Calculated properties

Calculations on Pr2OCl3 (space group C2/m, No. 12) with r²SCAN+rVV10 shifted to the HSE06 gap yield a principal refractive index at 589 nm (4° from a) of 1.89, a refractive index n along [010] at λ = 589 nm of 2.91 and a refractive index at 589 nm for light polarized nearly perpendicular to the ab plane of 2.94.

With r²SCAN+rVV10 shifted to the HSE06 gap, we obtain for UBa2RbSe5 (space group Immm, No. 71) a RI at 589 nm (along a) of 2.86, a refractive index n along [010] at λ = 589 nm of 2.80 and a refractive index nc at 589 nm of 2.86.

With r²SCAN shifted to the HSE06 gap, we obtain for InCu3BaS4 (space group Ama2, No. 40) a RI at 589 nm (along a) of 2.93, a refractive index n along [010] at λ = 589 nm of 2.78 and a refractive index nc at 589 nm of 2.80.

Calculations on VPaCd2O6 (space group R3, No. 146) with r²SCAN shifted to the HSE06 gap yield a real part of the refractive index at 589 nm with the electric field perpendicular to c of 2.24 and a refractive index nc at 589 nm of 2.21.

With r²SCAN shifted to the HSE06 gap, we obtain for NpZnPb2O8 (space group Cmmm, No. 65) a RI at 589 nm (along a) of 2.31, a refractive index n along [010] at λ = 589 nm of 2.24 and a refractive index nc at 589 nm of 2.44.

Calculations on Tl3LiTe2S6 (space group C2/m, No. 12) with r²SCAN shifted to the HSE06 gap yield a principal refractive index at 589 nm (43° from a) of 4.81, a refractive index n along [010] at λ = 589 nm of 5.13 and a n at 589 nm along the indicatrix axis 27° from the crystallographic c axis of 5.33.

With r²SCAN+rVV10 shifted to the HSE06 gap, we obtain for C9H8BrIOSe (space group P21) a refractive index n along [010] at λ = 589 nm of 1.71, a n at 589 nm along the indicatrix axis 37° from the crystallographic c axis of 1.92 and a principal refractive index at 589 nm (18° from a) of 2.20.

With r²SCAN+U shifted to the HSE06 gap, we obtain for CrFr2F5 (space group P4/mmm, No. 123) a real part of the refractive index at 589 nm with the electric field perpendicular to c of 1.51 and a refractive index nc at 589 nm of 1.50.

With r²SCAN+U shifted to the HSE06 gap, we obtain for Mn3(PO4)2 (space group P21/c) a n at 589 nm along the indicatrix axis 61° from the crystallographic c axis of 1.63, a refractive index n along [010] at λ = 589 nm of 1.66 and a principal refractive index at 589 nm (29° from a) of 1.66.

Calculations on FeCuSr2O3S (space group P4/nmm, No. 129) with r²SCAN shifted to the HSE06 gap yield a real part of the refractive index at 589 nm with the electric field perpendicular to c of 2.38 and a refractive index nc at 589 nm of 2.26.

Calculations on MnZn3Se4 (space group I-42m, No. 121) with r²SCAN shifted to the HSE06 gap yield a real part of the refractive index at 589 nm with the electric field perpendicular to c of 2.60 and a refractive index nc at 589 nm of 2.61.

Calculations on SnPb4PoS4 (space group R3m, No. 160) with r²SCAN+rVV10 shifted to the HSE06 gap yield a real part of the refractive index at 589 nm with the electric field perpendicular to c of 5.47 and a refractive index nc at 589 nm of 5.21.

With r²SCAN+U+rVV10 shifted to the HSE06 gap, we obtain for Hg3VS2F6 (space group C2/m) a n at 589 nm along the indicatrix axis 20° from the crystallographic c axis of 1.91, a refractive index n along [010] at λ = 589 nm of 2.07 and a principal refractive index at 589 nm (40° from a) of 2.11.

With r²SCAN shifted to the HSE06 gap, we obtain for RhBiF6 (space group R-3, No. 148) a real part of the refractive index at 589 nm with the electric field perpendicular to c of 1.77 and a refractive index nc at 589 nm of 1.81.

With r²SCAN+rVV10 shifted to the HSE06 gap, we obtain for ZnC4N2F18As2 (space group P21/c, No. 14) a n at 589 nm along the indicatrix axis 10° from the crystallographic c axis of 1.41, a refractive index n along [010] at λ = 589 nm of 1.42 and a principal refractive index at 589 nm (23° from a) of 1.50.

With r²SCAN+U shifted to the HSE06 gap, we obtain for FeYPoO6 (space group P-31c, No. 163) a real part of the refractive index at 589 nm with the electric field perpendicular to c of 2.23 and a refractive index nc at 589 nm of 2.10.

With r²SCAN shifted to the HSE06 gap, we obtain for GaInF4 (space group C2/c, No. 15) a refractive index n for 589 nm light polarised nearly normal to the b–c plane of 1.73, a n at 589 nm along the indicatrix axis 4° from the crystallographic c axis of 1.86 and a refractive index n along [010] at λ = 589 nm of 1.88.

Calculations on Fe2RbSe3 (space group Cmcm, No. 63) with r²SCAN+rVV10 shifted to the HSE06 gap yield a RI at 589 nm (along a) of 3.32, a refractive index n along [010] at λ = 589 nm of 2.75 and a refractive index nc at 589 nm of 3.35.

Calculations on Pb3TiO6 (space group Cmc21) with r²SCAN shifted to the HSE06 gap yield a RI at 589 nm (along a) of 3.03, a refractive index n along [010] at λ = 589 nm of 2.59 and a refractive index nc at 589 nm of 2.53.

Calculations on BaRbPSe4 (space group P21/m, No. 11) with r²SCAN+rVV10 shifted to the HSE06 gap yield a n at 589 nm along the indicatrix axis 47° from the crystallographic c axis of 2.28, a principal refractive index at 589 nm (29° from a) of 2.34 and a refractive index n along [010] at λ = 589 nm of 2.39.

With r²SCAN+rVV10 shifted to the HSE06 gap, we obtain for LiSH·H2O (space group C2/m) a refractive index n along [010] at λ = 589 nm of 1.71, a principal refractive index at 589 nm (9° from a) of 1.72 and a refractive index at 589 nm for light polarized nearly perpendicular to the ab plane of 1.76.

Calculations on Ac2TeS2 (space group P-3m1, No. 164) with r²SCAN+rVV10 shifted to the HSE06 gap yield a real part of the refractive index at 589 nm with the electric field perpendicular to c of 2.56 and a refractive index nc at 589 nm of 2.54.

With r²SCAN+U shifted to the HSE06 gap, we obtain for NiMgP2O7 (space group P21/c, No. 14) a refractive index at 589 nm normal to the ab plane of 1.66, a RI at 589 nm (along a) of 1.67 and a refractive index n along [010] at λ = 589 nm of 1.68.

Calculations on Ga2Ca2O5 (space group Ima2, No. 46) with r²SCAN shifted to the HSE06 gap yield a RI at 589 nm (along a) of 1.89, a refractive index n along [010] at λ = 589 nm of 1.87 and a refractive index nc at 589 nm of 1.86.

With r²SCAN+rVV10 shifted to the HSE06 gap, we obtain for VCsPS5 (space group P-1, No. 2) a principal refractive index at 589 nm (20° from a) of 2.31, a refractive index for 589 nm light polarised at an angle of 38° to the b-axis of 2.33 and a n at 589 nm along the indicatrix axis 47° from the crystallographic c axis of 2.46.

Calculations on glaserite-type V2ScK3O8 with r²SCAN shifted to the HSE06 gap yield a real part of the refractive index at 589 nm with the electric field perpendicular to c of 1.89 and a refractive index nc at 589 nm of 1.96.

Calculations on CsH3P2O7·H2O (space group P-1) with r²SCAN shifted to the HSE06 gap yield a principal refractive index at 589 nm (39° from a) of 1.50, a refractive index for 589 nm light polarised at an angle of 33° to the b-axis of 1.53 and a n at 589 nm along the indicatrix axis 50° from the crystallographic c axis of 1.54.

With r²SCAN shifted to the HSE06 gap, we obtain for MgCaGe (space group P4/nmm, No. 129) a real part of the refractive index at 589 nm with the electric field perpendicular to c of 5.29 and a refractive index nc at 589 nm of 5.67.

Calculations on BaP4O11 (space group P21/c, No. 14) with r²SCAN shifted to the HSE06 gap yield a refractive index nc at 589 nm of 1.47, a refractive index n along [010] at λ = 589 nm of 1.49 and a refractive index along a* (λ = 589 nm) of 1.51.

With r²SCAN+rVV10 shifted to the HSE06 gap, we obtain for C17H19IN2O (space group P-1) a n at 589 nm along the indicatrix axis 47° from the crystallographic c axis of 1.69, a principal refractive index at 589 nm (13° from a) of 1.95 and a refractive index for 589 nm light polarised at an angle of 40° to the b-axis of 2.37.

Calculations on K3Mg2CoF9 (space group P-3m1) with r²SCAN+U shifted to the HSE06 gap yield a real part of the refractive index at 589 nm with the electric field perpendicular to c of 1.45 and a refractive index nc at 589 nm of 1.44.

Calculations on ZnTl2GeTe4 (space group I-42m, No. 121) with r²SCAN shifted to the HSE06 gap + spin-orbit coupling yield a real part of the refractive index at 589 nm with the electric field perpendicular to c of 3.67 and a refractive index nc at 589 nm of 4.47.